According to r²SCAN+rVV10, the etch step (*N)3SiF + HF(g) + HF(g) → (*N)2SiF2 + *NH + HF(g) (HF breaking the Si-N back bond, with a second HF as the proton's relay) on Si3N4 (amorphous, surface NH2: 4.3 nm⁻², surface NH: 4.3 nm⁻²) (at the Si that starts bonded to F at 1.60, N at 1.73, N at 1.76 and N at 1.78 Å, whose 1.78 Å bond breaks, 1.16 nm² cell) (remark: one patch of a glass that a learned potential made; one site of one small amorphous model; the surface is metastable, as it has a lower form) has a HOMO level of the slab before the etch step (E_vac = 0) of -4.91 eV and a pre-reaction lowest unoccupied energy level of the slab with respect to vacuum of -1.03 eV.
According to ωB97M-V/C-PCM//B3LYP-D4 with no outer waters, the reaction [TaO(C2H4NO2)(OH)3]⁻ + C2H5NO2 ⇌ [TaO(C2H4NO2)2(OH)2]⁻ + H2O in aqueous solution (ligand, in any protonation state: glycinate) (remark: not checked against measurements, and ωB97M-V/SMD's mean absolute error on binding constants is 9.3 log units) has a logarithm of the equilibrium constant (log_10 K) at 25 °C of 1.8.
According to harmonic transition-state theory on RPBE//rev-vdW-DF2, the reaction TiCpCl3* → TiCl3* + (Cp)* on Si-terminated C54-TiSi2(111) precovered with 3.7 N(CH3)2 per nm² (1.36 nm² cell) (remark: the surface itself rearranges; the layer rearranges into a higher form than its reference, and a lower one may exist; a lower path may have been missed; only an estimate, as no saddle converged; may be too fast, as any rise to the separated fragments isn't counted; the reactant is unbound in this method, so this means little) has a log10(k_1/s⁻¹), forward step, T = 200 °C of -30.5, a log10(k_1/s⁻¹), forward step, T = 300 °C of -22.9 and a log10(k_1/s⁻¹), forward step, T = 400 °C of -17.6.
At the r²SCAN+rVV10 level, a free-standing (100) slab of polar orthorhombic (Pca21) ZrO2 with 6 cation layers (polar axis c, 1×2 cell, bare, doped with 1 La for Zr and 1 F for O per 51 Å² cell, dopants in the middle layers) (remark: not checked against measurements) shows an average effective coordination number of La of 7.4, a mean La bond distance of 2.388 angstrom, an average Bader effective charge of La of 2.17 e, a mean cation coordination number of F of 3, a mean F bond distance of 2.240 angstrom and an average Bader effective charge of F of -0.81 e.
At the RPBE//r²SCAN+rVV10 level, the etch step (*Si)Si(OH)3 + HF(g) → *SiH + SiF(OH)3(g) (HF breaking the last Si-Si back bond; once the site has reacted with 2 H2O) on H/Si(110) at a coverage of one H on every top-layer Si atom (1.25 nm² cell) (remark: not checked against measurements; may include the relief of strain in an etched pit) shows an overall reaction energy (isolated reactants to isolated products) of -3.81 eV, an energy of the adsorbed products relative to the separated reactants of -3.49 eV and an energy required to desorb the volatile reaction product of -0.31 eV.
At the r2SCAN meta-GGA level, the Mg–N complex (Mg_Zn–N_O) in ZnGaInO4 in P2/m (with its cations ordered, on the O site with 2 Ga + 2 Zn neighbours at a mean 2.03 Å, net spin 1 μB at charge 0 and 0 μB at charge -1) (remark: the pair isn't bound at some charges; from an extrapolated curve; such barriers missed their lab check, and real ones can be far lower) shows a classical activation energy for hole capture at charge -1, from the CC diagram of 0.02 eV.
At the harmonic transition-state theory on optB88-vdW//rev-vdW-DF2 level, the reaction Al(CH3CH(CH2)CH3)2(Me-amd)* → Al(CH3CH(CH2)CH3)(Me-amd)* + CH3CH(CH2)CH3* on Al-terminated NiAl(100) (Me-amd: N,N'-dimethylacetamidinate) (remark: the same calculation in rev-vdW-DF2 missed its lab check on barriers; the saddle is mainly another motion than the bond's breaking) shows a log10(k_1/s⁻¹), forward step, T = 200 °C of 11.3, a log10(k_1/s⁻¹), forward step, T = 300 °C of 11.6, a log10(k_1/s⁻¹), forward step, T = 400 °C of 11.7, a log10 k_b (s⁻¹ per site, unit coverages) at 300 °C of 2.7 and a reactive sticking coefficient at 300 °C (log10) of 0.0.
At the r²SCAN+rVV10 level, one H2O molecule in non-crystalline GeSe (at one cell's bottleneck, centred 2.07 Å from the nearest atom of the undisturbed glass, closest contact H to Se 2.00 Å, at the transition state) (remark: a learned potential made the glass; bonds of the glass change; what the saddle joins is unconfirmed; the barrier is only a lower bound for its path; a lower path may be missing) shows a 7th highest guest harmonic frequency in the frozen-host approximation of 330 cm⁻¹ and a 8th highest guest harmonic frequency in the frozen-host approximation of 270 cm⁻¹.
At the DD-RSH-CAM level, an interstitial Si atom (Si_i) in Al3InAs4 in P-43m (an ordered alloy) (remark: a lower state may be missing; the guest may have taken a host atom's site; a further charge may be stable; this method missed its lab check) shows a most positive thermodynamically stable charge state of 4 e.
According to transition-state theory with Eckart tunneling on ωB97M-V//ωB97X-D3(BJ), the gas-phase protolysis MgCp2 + CH3OH → Mg(CH3O)Cp + CpH (remark: this method missed its lab check on rates) has a log10 of the fraction of collisions leading to reaction at 100 °C (high-pressure limit) of -7.1, a log10 of the fraction of collisions leading to reaction at 200 °C (high-pressure limit) of -6.5, a log10 of the fraction of collisions leading to reaction at 300 °C (high-pressure limit) of -6.1 and a log10 of the fraction of collisions leading to reaction at 400 °C (high-pressure limit) of -5.8.
At the r²SCAN on HSE06 geometries level, B on Ga's site next to Fe on Ga's site in wurtzite GaN in P63mc (charge +1, spin 3, about C1 symmetry, nucleus: Ga with 4 N at 1.93 to 1.94 Å, 4.49 Å from the atom with the most spin) (remark: a state with opposed spins is lower; not HSE06's ground state; the isotropic part lacks core polarization; in a test radical the isotropic part was over 25% off the all-electron value) shows an isotropic hf interaction constant a of ⁶⁹Ga of -16.9 MHz and a dipolar hyperfine coupling T(⁶⁹Ga) (A∥ = A_iso + 2T) of 0.25 MHz.
According to RPBE//rev-vdW-DF2, Ti(HCl)CpNCl2 adsorbed on N/Ti-terminated TiN(100) (remark: the same calculation in rev-vdW-DF2 missed its lab check; some starts fell apart, so it may be short-lived) has a ΔE_f (vs. Ti(s), CH4(g), HCl(g), NH3(g), H2(g)) of 3.33 eV.
At the r2SCAN meta-GGA level, oxygen vacancy with 2 incorporated hydrogen atoms near the interface of amorphous HfO2 on amorphous SiO2 (2.0 Å into the amorphous HfO2 from interface 1) (remark: one site in one model; the defect moves or rebonds away from this site; a lower structure may be missing; not checked against measurements) shows a reaction energy of passivation with H2 as the atomic reservoir, E_F at midgap of amorphous HfO2 (negative if exothermic) of -0.09 eV.
According to HSE06 hybrid DFT, Ca on Al's site next to Ca on Al's site in wurtzite AlN in P63mc (charge +1, spin 3/2, about C1 symmetry, nucleus: N with 3 Al at 1.90 to 1.95 Å and 1 Ca at 2.19 Å, 3.46 Å from the atom with the most spin) (remark: the ground state is unsure) has a l = 1 component of the spin population in the atom's PAW sphere of 0.492 electrons.
According to B3LYP-D4/C-PCM, the first transition state in the aqueous oxidation of the Si-Si bond of SiH-Si at a corner of a ten-atom cage cut from silicon and capped with H, as on a (111) face (a cluster model of silicon) by H2O2 with NH3 (3 further explicit waters, etchant at 1 mol/L, its parts already together, multistep oxidation; at this point: Si-O forms) has a d(Si–Si) for the bond to the leaving group of 2.346 angstrom and a magnitude of the unstable-mode frequency of 100 cm⁻¹.
According to LAK on r²SCAN geometries, an O atom (neighbours Ga at 1.85 Å (which has 4 O), Ga at 1.90 Å (5 O), In at 2.11 Å (5 O); 2.6 Å from the defect) at an O vacancy (charge +2; the missing O was bonded to 3 Ga; nearest metals Ga at 1.8 Å, Ga at 2.1 Å, Ga at 2.8 Å, In at 3.1 Å and Ga at 3.5 Å) in a-In-Ga-O (cation ratio In:Ga = 1:2) (remark: such values missed their lab check; a learned potential made the glass) has a C_Q (e²qQ/h) of ¹⁷O of 5.57 MHz and an EFG tensor asymmetry of 0.13.
At the r2SCAN meta-GGA level, mode I cleavage on (100) in SiO2 in P42/mnm (rutile-type structure, cut between atomic planes 0.47 Å apart, with O outermost on both sides) shows a decohesion energy without relaxation at a separation of 1.4 Å beyond the equilibrium interplanar spacing of 4.043 J m-2, a decohesion energy without relaxation at a separation of 1.9 Å beyond the equilibrium interplanar spacing of 4.447 J m-2, a decohesion energy without relaxation at a separation of 2.6 Å beyond the equilibrium interplanar spacing of 4.677 J m-2, a decohesion energy without relaxation at a separation of 3.6 Å beyond the equilibrium interplanar spacing of 4.775 J m-2 and an unrelaxed cleavage energy at full separation of 4.798 J m-2.
At the r2SCAN meta-GGA level, the N–H complex (N_P–H_i) in InP (charge 0, C3v symmetry, atom: the defect's H, with 1 N as neighbours) shows an ω_E (stiffest axis, all other atoms clamped) of 2952 cm⁻¹, an Einstein wavenumber along the intermediate principal axis (all other atoms fixed) of 861 cm⁻¹ and an Einstein-oscillator wavenumber ν̃_E for one atom vibrating along its axis of smallest force constant in an otherwise rigid lattice of 861 cm⁻¹.
At the PBEsol on HSE06 geometries level, an O vacancy (charge 0; 0.4 Å into the orthorhombic Hf0.5Zr0.5O2 from the interface; nearest its centre are Si at 1.3 Å, Hf at 2.0 Å and Zr at 2.3 Å) in a stack of orthorhombic Hf0.5Zr0.5O2(100)/amorphous SiO2 stack (remark: atoms' shifts narrowly missed their lab check; one small model of the interface; the alloy is an ordered stand-in) shows a defect-induced initial-state O 1s binding-energy shift for one atom 2.4 Å from the defect center (highest value among 3 site types at that distance) of 0.25 eV, an O 1s ΔBE due to the defect (initial state, single atom, r = 2.5 Å from the defect centre) of -0.14 eV, an O 1s ΔBE due to the defect (initial state, single atom, r = 2.9 Å from the defect centre) of 0.00 eV, an O 1s ΔBE due to the defect (initial state, single atom, r = 3.1 Å from the defect centre) of -0.01 eV, an O 1s ΔBE due to the defect (initial state, single atom, r = 3.2 Å from the defect centre) of 0.01 eV and an O 1s ΔBE due to the defect (initial state, single atom, r = 3.3 Å from the defect centre) of 0.14 eV.
At the r2SCAN meta-GGA level, the C–vacancy complex (C_Si–Vac_Si) in 4H-SiC in P63mc (in its lowest form at each charge) (remark: the spin is unsure; not checked against measurements) shows a (2-/-) charge transition level above the VBM of 1.94 eV, a d(E_T − E_V)/dp, -1/-2 level of 5 meV/GPa and a pressure coefficient of E_C − ε(-1/-2) of -2 meV/GPa.
According to binary-encounter-Bethe (BEB) theory on G0W0 levels//ωB97X-D3(BJ), gaseous AlCl3(NH3) (name: amminetrichloroaluminium) (remark: not checked against measurements) has an electron energy at the ionization cross section maximum of 68 eV.
At the r2SCAN meta-GGA level, Sn-doped diamond (Fd-3m) with [Sn] = 2.8×10²¹ cm⁻³ (1.56 at.% on C sites) (periodic array of neutral dopants, at the undoped r2SCAN lattice, no spin-orbit coupling) (remark: the same calculation in HSE06 missed its lab check; other states lie between the host-like edges) shows a calculated doping-induced band gap change between the host-like band edges of -0.568 eV.
At the LAK on r²SCAN geometries level, an O atom (neighbours Ga at 1.88 Å (which has 6 O), In at 2.20 Å (5 O), In at 2.25 Å (6 O), In at 2.26 Å (6 O); 2.52 Å from the defect) at interstitial H (charge -1; as H on metal; nearest metals In at 1.8 Å, In at 1.9 Å, In at 3.0 Å, In at 3.1 Å and In at 3.1 Å) in a-In-Ga-O (cation ratio In:Ga = 3:1) (remark: such values missed their lab check; a learned potential made the glass; usually not the lowest form at this charge) shows a C_Q (e²qQ/h) of ¹⁷O of -2.89 MHz and an EFG tensor asymmetry of 0.69.
According to HSE06 hybrid DFT, interstitial oxygen in amorphous indium gallium zinc oxide (In:Ga:Zn = 3:2:1) (at a site where it rests at charge 0 as a peroxide ion, with O bonded to In at 2.28 Å, In at 2.43 Å, In at 2.49 Å, and O bonded to In at 2.14 Å, In at 2.20 Å, In at 2.43 Å) (remark: a learned potential made the glass; not checked against measurements, and a related check on crystals missed; a single hole may be bound too weakly; one site in one model; a lower form of another sort isn't counted) has a (-/0) charge transition level below the CBM of 1.03 eV, a (2-/-) charge transition level below the CBM of 1.64 eV, a (-/0) charge transition level above the VBM of 1.35 eV and a (2-/-) charge transition level above the VBM of 0.74 eV.
At the rev-vdW-DF2 level, HCOOH* → CHOH* + O* on Mo(321) precovered with 2.7 CH2CHCH2/nm² (1.11 nm² cell) shows an O-C bond length in the transition state (breaking bond) of 1.79 angstrom, a magnitude of the imaginary vibrational wavenumber at the saddle point, slab kept rigid of 485 cm⁻¹, a Q_ads^TS (Bader, net) of -1.24 e and a ΔZPE‡ (forward) of -0.03 eV.
According to HSE06 hybrid DFT, a Sr substitutional on Zr (Sr_Zr) in ZrHfO4 in P-1 (an ordered alloy) has a Sr–O nearest-neighbour bond length for charge +1 of 2.25 angstrom, a displacement of Sr from the lattice site in charge state +1 of 0.23 angstrom, a Sr–O nearest-neighbour bond length for charge 0 of 2.28 angstrom, a displacement of Sr from the lattice site in charge state 0 of 0.19 angstrom, a Sr–O nearest-neighbour bond length for charge -2 of 2.27 angstrom and a displacement of Sr from the lattice site in charge state -2 of 0.10 angstrom.
According to rev-vdW-DF2, the band of the Ta-Cl stretch of Cl bonded to Hf and Ta (mixed with the Ta-Cl stretch of Cl bonded to Ta; one mode per cell) at the reacting site after the step O-H* + TaCl5 → O-TaCl4* + HCl on hydroxylated monoclinic HfO2(-111) with terminal and bridging OH densities of 2.3 and 2.3 nm⁻² respectively (1.3 nm² cell) (remark: such values missed their lab check in r2SCAN+rVV10; the product may have lower forms; less sure, as it couples to atoms that were held) has a harmonic frequency of 309 cm⁻¹.
At the r²SCAN-D4/SMD//B3LYP-D4 level, breaking of the Si-O bond of Si(OH)2-O in ring Si(OH)2O(SiH2O) (strained SiO2 cluster) by water, with NH3 assisting, in aqueous solution (3 further explicit waters, etchant at 1 mol/L, associative path) (remark: this method missed its lab check; the change with temperature is unreliable) shows a log10 of the per-bond transition state theory rate in s⁻¹ at 80 °C in 1 M etchant of 9.0.
According to DFT-LDA, a bilayer of BiTeBr (Te-Bi-Br from the bottom) on BiTeBr (Br-Bi-Te from the bottom) sliding from AcB CaB to AcB AbC stacking (sites lettered from the bottom, anions in capitals) (remark: not checked against measurements) has a single-layer 2D elastic constant C11 of 30.6 N/m and a single-layer 2D elastic constant C12 of 8.3 N/m.
According to harmonic transition-state theory on RPBE//rev-vdW-DF2, the reaction Hf(CH3O)(MeCp)2(CH3)* → Hf(CH3O)(MeCp)(CH3)* + (MeCp)* on Hf/N-terminated HfN(100) (remark: only an estimate, as no saddle converged; the reactant is unbound in this method, so this means little) has a log10(k_1/s⁻¹), forward step, T = 200 °C of 10.5, a log10(k_1/s⁻¹), forward step, T = 300 °C of 11.0 and a log10(k_1/s⁻¹), forward step, T = 400 °C of 11.3.
According to one-shot HSE06 on r²SCAN+rVV10 orbitals and geometries, a free-standing slab model of the anatase (I41/amd) TiO2 (101) surface containing 6 cation layers (2×1 cell, bare, doped with 1 Mg for Ti and 1 O vacancy per 39 Å² cell, dopants in the second cation layer) (remark: not checked against measurements; the k-mesh can miss a band edge) has an ionisation energy at the face closer to the dopants of 7.96 eV and an IP (far surface) of 8.34 eV.
At the optB88-vdW on rev-vdW-DF2 geometries level, an ordered monolayer of the alcohol C10H5F17O (R-OH → RO* + ½ H2, R = 1H,1H,2H,2H-perfluorodecyl) on bare Rh(111) (2.3 molecules per nm², 1 per cell) (remark: this kind of calculation missed its lab check; such changes were mostly too negative; noisy by about 0.05 eV) shows a work function shift ΔΦ on coating of -0.05 eV.